{"formula": "O vacancy with added H and F near the interface of monoclinic HfO2(001) on amorphous SiO2", "case": "interface 1, 0.2 Å deep in the monoclinic HfO2", "xc": "r2SCAN", "remark": "one site in one model; a lower electronic state wasn't relaxed; not checked against measurements", "ΔEb (positive if bound) vs. free H and F atoms, charge -2 in both initial and final states [eV]": 9.13}